{"compound": "Y4PdAg2Ga", "space_group": "R-3m", "system": "(10-10) surface, 7.2 Å film", "method": "HISS", "WF [eV]": 3.15}
{"compound": "PtNi₃O₈", "space_group": "P3̄m1", "method": "r2SCAN+rVV10", "calculated band-gap energy [eV]": 0.86}
{"compound": "Au₂Pd₇Ta₃", "space_group": "I4/mmm", "system": "neutral Au-on-Pd antisite (AuPd) (next to 2 Au, 6 Pd and 4 Ta), 24 atoms per supercell", "method": "BEEF-vdW", "DOS near EF (about ±0.4 eV) [states/eV per atom]": 0.550}
{"compound": "NbWO4", "space_group": "I41md", "system": "neutral W vacancy, 36-atom cell", "method": "TM", "DOS near EF (about ±0.4 eV) [states/eV per atom]": 0.294}
{"compound": "SnSbTe₃", "space_group": "P2₁/m", "system": "Sb-site Si (SiSb), substituted fraction x = 1/8", "method": "HSE06", "DOS near EF (about ±0.4 eV) [states/eV per atom]": 0.354}
{"compound": "MoW", "system": "(111) slab, thickness of about 7 Å, with substitution of the outermost W by Ta", "method": "HSE06", "calculated band-gap energy [eV]": 0.00}
{"compound": "Zn₂MgF₆", "space_group": "P3̄1m", "system": "(101̄0) facet, 13.3 Å thin film", "method": "r2SCAN+D4", "surface energy γ [J/m2]": 0.95}
{"compound": "Ni₂Pd₄Ge₂Si", "space_group": "Amm2", "system": "(010) facet, 5.4 Å thin film", "method": "N12", "remark": "doubtful: it includes the strain energy of another functional's geometry", "surface energy γ [J/m2]": 1.77}
{"compound": "ZnKSb", "space_group": "P6̄m2", "system": "(112̄0) facet, 9.0 Å thin film", "method": "HSEsol", "ionization potential (IP) [eV]": 3.93}
{"compound": "MgZn7Se2Te6", "space_group": "Cm", "system": "B substituting for Zn (site 6 of 7), 1 in 14", "method": "PET-OMAD-S (machine-learned potential)", "substitution energy [eV]": 2.78}
{"compound": "AgCo₂Ru", "space_group": "P3m1", "system": "(112̄0) facet, 7.9 Å thin film", "method": "LDA", "net magnetization [μ_B/atom]": 0.89}
{"compound": "AlZn₂PdPt₂Ti₃", "space_group": "Amm2", "method": "HSE06", "remark": "doubtful: the cells may be in different spin or electronic states, so their differences needn't come from the stated change", "DOS near EF (about ±0.4 eV) [states/eV per atom]": 0.475}
{"compound": "Mg₂SrAs₂", "space_group": "P3̄m1", "system": "(101̄1) facet, 13.5 Å thin film", "method": "r2SCAN", "surface energy γ [J/m2]": 0.56}
{"compound": "ZrHfS₂Se₂", "space_group": "P2₁/m", "system": "2D sheet, 4 monolayers", "method": "r2SCAN+D3(BJ)-ATM", "remark": "doubtful: the k-points may have missed a band edge, or a crossing of bands", "electron affinity χ [eV]": 5.19}
{"compound": "RuLi₄H₆", "space_group": "R3̄c", "method": "DD-r2SCANH", "calculated largest gap near EF [eV]": 4.895, "calculated E_LUMO − E_HOMO [eV]": 4.895}
{"compound": "YNiSn", "space_group": "P31m", "method": "v2-sregTM", "DOS near EF (about ±0.4 eV) [states/eV per atom]": 0.451}
{"compound": "Al₆C₃N₂", "space_group": "R3̄m", "system": "N-site H (HN), substituted fraction x = 1/8", "method": "HSE06", "substitution energy [eV]": 4.17}
{"compound": "AlGaBAs₃", "space_group": "Imm2", "system": "(100) facet, 7.5 Å thin film", "method": "PBEsol", "surface energy γ [J/m2]": 0.75}
{"compound": "VMnFeAl", "space_group": "F-43m", "method": "rev-vdW-DF2", "remark": "doubtful: it includes the strain energy of another functional's geometry", "formation energy per atom [eV/atom]": -0.38}
{"compound": "CuFeAg₂As₂O₈", "space_group": "P4̄", "method": "optB86b-vdW", "DOS near EF (about ±0.4 eV) [states/eV per atom]": 0.323, "spin polarisation of the electronic states near the Fermi level [%]": -34.49, "largest on-site spin moment [μB]": 3.662}
{"compound": "AlZnCuNi", "space_group": "P4mm", "system": "Al-site Pb (PbAl), substituted fraction x = 1/8", "method": "r2SCAN", "substitution energy [eV]": 2.85}
{"compound": "1T-HfS₂", "method": "r2SCAN+D3(BJ)", "directional harmonic mean hole mass ⟨1/mh*⟩⁻¹ [m_e]": 0.780}
{"compound": "Bi2CuO4", "space_group": "I4/mmm", "system": "In substituting for Cu, 1 in 5", "method": "r2SCAN+D3(BJ)-ATM", "DOS near EF (about ±0.4 eV) [states/eV per atom]": 0.075}
{"compound": "UAgCu4", "space_group": "F-43m", "system": "Zr substituting for U, 1 in 4", "method": "r2SCAN", "remark": "not the ground state; doubtful: the cells may be in different spin or electronic states, so their differences needn't come from the stated change", "substitution energy [eV]": -1.88}
{"compound": "ZrCo₆Si₄", "space_group": "P6̄m2", "system": "neutral H at an interstitial site (Hᵢ), vs. pure elements, 33 atoms/cell", "method": "r2SCAN+rVV10", "ΔEf [eV]": 0.49}
{"compound": "Nb2Se3", "space_group": "P3m1", "system": "sheet, 3 layers", "method": "optB88-vdW", "DOS near EF (about ±0.2 eV) [states/eV per atom]": 0.501}
{"compound": "NiMoNb₂Ti₂", "space_group": "P4mm", "method": "PET-OMat-S (machine-learned potential)", "excess enthalpy over a mechanical mixture of P4/mmm Ti₄MoNi and P4/mmm Nb₄MoNi [meV per atom]": -20.04}
{"compound": "Co2Pt3Ni", "space_group": "P-3m1", "system": "(0001) surface, 12.9 Å film", "method": "PBEsol", "WF [eV]": 5.24}
{"compound": "SnCu₂Tl₂Se₄", "space_group": "Fmm2", "system": "neutral Sn-on-Se antisite (SnSe) (site 1 of 2), vs. pure elements, 36 atoms/cell", "method": "r2SCAN", "ΔEf [eV]": 1.94}
{"compound": "KAg2AlF6", "space_group": "R-3", "system": "Hg substituting for Al, 1 in 4", "method": "PBEsol", "calculated largest gap near EF [eV]": 1.514, "calculated E_LUMO − E_HOMO [eV]": 0.000}
{"compound": "Sn₂Se₃", "space_group": "Pnma", "method": "LDA", "remark": "doubtful: the gap is so narrow that the bands may be inverted", "electron effective mass m* [m_e]": 0.65}
{"compound": "β-PtO₂", "space_group": "Pnnm", "system": "Pt-site Ga (GaPt), substituted fraction x = 1/8", "method": "r2SCAN", "a [Å]": 4.564, "unit-cell edge length b [Å]": 4.468, "unit-cell parameter c [Å]": 3.132, "average of the 6 shortest interatomic distances from the doping site [Å]": 1.963, "relative change in volume per atom [%]": -0.647}